RhSi [Pnma], Br trapped at a vacancy of Si, Br next to 6 Rh and 4 Si by r²SCAN -> Br vibrational energy ħω (lowest of three modes, frozen host lattice) 21 meV, Br vibrational energy ħω (middle of three modes, frozen host lattice) 22 meV, ħω_max of the three Br modes (fixed host) 25 meV
VSi2 (vanadium disilicide) [No. 180], V_Si–Br complex, Br coordinated by 5 V and 9 Si by r²SCAN -> Br vibrational energy ħω (lowest of three modes, frozen host lattice) 25 meV, Br vibrational energy ħω (middle of three modes, frozen host lattice) 25 meV, ħω_max of the three Br modes (fixed host) 27 meV